{"formula": "the gas-phase dissociation TaMe3 → TaMe2 + CH3", "xc": "CCSD(T)//ωB97X-D3(BJ)", "remark": "not checked against measurements; a ground state's spin is unsure; spin-contaminated", "bond dissociation energy at 0 K [eV]": 3.10}
{"formula": "dissociation of an isolated Ga(allyl) molecule into atomic gallium and an allyl radical", "xc": "CCSD(T)//ωB97X-D3(BJ)", "remark": "not checked against measurements", "bond dissociation energy at 0 K [eV]": 2.27}
{"formula": "gas-phase AlClBr fragmenting into AlCl and atomic bromine", "xc": "B2GP-PLYP-D3(BJ)//ωB97X-D3(BJ)", "remark": "not checked against measurements", "bond dissociation energy at 0 K [eV]": 2.34}
{"formula": "the gas-phase dissociation SiHFClI → SiFClI + H", "xc": "CCSD(T)//ωB97X-D3(BJ)", "remark": "not checked against measurements", "bond dissociation energy at 0 K [eV]": 3.89}
{"formula": "the gas-phase dissociation AlCl(AsH3) → AlCl + AsH3", "xc": "B2GP-PLYP-D3(BJ)//ωB97X-D3(BJ)", "remark": "not checked against measurements", "bond dissociation energy at 0 K [eV]": 0.11}
{"formula": "reaction AlCl(PH3)(g) → AlCl(g) + PH3(g)", "xc": "CCSD(T)//ωB97X-D3(BJ)", "remark": "not checked against measurements", "bond dissociation energy at 0 K [eV]": 0.07}
{"formula": "gas-phase MoS3 fragmenting into MoS2 and atomic sulfur", "xc": "PBE0-D3(BJ)//ωB97X-D3(BJ)", "remark": "not checked against measurements", "bond dissociation energy at 0 K [eV]": 4.14}
{"formula": "the gas-phase dissociation AlMe2(OH) → AlMe2 + OH", "xc": "PBE0-D3(BJ)//ωB97X-D3(BJ)", "remark": "not checked against measurements", "bond dissociation energy at 0 K [eV]": 5.37}
{"formula": "gas-phase RuClBr3 fragmenting into RuClBr2 and atomic bromine", "xc": "ωB97M-V//ωB97X-D3(BJ)", "remark": "not checked against measurements", "bond dissociation energy at 0 K [eV]": 1.84}
{"formula": "gas-phase CFCl2I fragmenting into CCl2I and atomic fluorine", "xc": "ωB97M-V//ωB97X-D3(BJ)", "remark": "not checked against measurements", "bond dissociation energy at 0 K [eV]": 4.45}
{"formula": "gas-phase dissociation Mg(iPr-amd) → Mg + iPr-amd", "case": "iPr-amd: N,N'-diisopropylacetamidinato", "xc": "ωB97M-V//ωB97X-D3(BJ)", "remark": "not checked against measurements", "bond dissociation energy at 0 K [eV]": 2.28}
{"formula": "the gas-phase dissociation Zr(CH2SiMe3)Cl3 → ZrCl3 + CH2SiMe3", "xc": "B2GP-PLYP-D3(BJ)//ωB97X-D3(BJ)", "remark": "not checked against measurements", "bond dissociation energy at 0 K [eV]": 3.26}